Computed values

[r2SCAN+rVV10] WC(10-10) with a TaSi2(10-11) overlayer: work of separation = 4.09 J/m², shortest distance across = 1.89 Å, contact potential = -0.84 eV
[r2SCAN+rVV10] P-3m1 Ba3MgNb2O9(11-20) on Fm-3m TmN(100): work of separation = 0.98 J/m², shortest distance across = 2.27 Å, interface dipole = -0.23 eV